According to HSE06 on r²SCAN geometries, a Zn atom (bonded to 2 O; to 3 O without the defect; 1.61 Å from the defect) at an O vacancy (charge 0; the missing O was bonded to 2 In and 1 Zn; nearest metals Zn at 1.6 Å, In at 1.9 Å, In at 2.5 Å, Ga at 3.0 Å and Ga at 3.5 Å) in a-InGaZnO4 at a low density of 4.75 g/cm³ (remark: such values missed their lab check; a learned potential made the glass) has a ⁶⁷Zn C_Q of 45.8 MHz.